Calculated properties

According to GGA-PBE, CdS₂Se₂Zn₃ (P3m1) has a hole mass (harmonic mean over directions) of 0.334 m_e, a shear modulus (Hill average) of 24.49 GPa, a Young's modulus (Hill average) of 64.30 GPa, an elastic constant C11 of 89.37 GPa and an elastic constant C12 of 41.87 GPa.
At the GGA-PBEsol level, KLaO₄Ti (P4/nmm) (+1.6% equibiaxial strain in (001)) (remark: doubtful) shows a hole mass (harmonic mean over directions) of 5.053 m_e.
According to WC, Cl₅K₃Rb₂ (C2/m) (+2.4% equibiaxial strain in (010)) has a hole mass (harmonic mean over directions) of 1.335 m_e, an energy relative to the unstrained cell of 3.647 meV/atom and a mean in-plane stress, positive in tension of 0.845 GPa.
According to PBE+D3(BJ), CaCd₂Cl₈Mg (P2/m) (+1.12% [010]/[100] shear strain) (remark: doubtful) has a hole mass (harmonic mean over directions) of 1.642 m_e.
According to PBEsol+D3(BJ), a sheet of BiSb3Te6 (+0.5% biaxial strain in its plane) (remark: doubtful) has a hole mass (harmonic mean over directions) of 0.417 m_e.
At the GGA-PBEsol level, BNbO₄ (I4₁/amd) (+3% [110]/[001] shear strain) shows a hole mass (harmonic mean over directions) of 1.889 m_e.
At the LDA level, AsIn₃P₂ (Cm) (remark: doubtful: the gap is so narrow that the bands may be inverted) shows a hole mass (harmonic mean over directions) of 0.064 m_e.
According to GFN1-xTB (tight binding), B₂NP (Pmm2) (under an applied pressure of 1 GPa) (remark: doubtful) has a hole mass (harmonic mean over directions) of 0.500 m_e.